| Compound | Case | Method | Remark | Mixing energy relative to isostructural BP and AlP sheets [meV atom⁻¹] |
|---|---|---|---|---|
| AlBP2 | sheet | PET-OMat-S+D3(BJ) (machine-learned potential) | doubtful: the cell and its end members may not have kept one structure | 219.4 |